Computed values

With r²SCAN-D4//PBE0-D3(BJ), we obtain for the gas-phase reaction Zr(nPr)(NMe2)3 → ZrH(NMe2)3 + propene (remark: not checked against measurements) a one-step activation enthalpy at 298 K of 119.8 kJ/mol.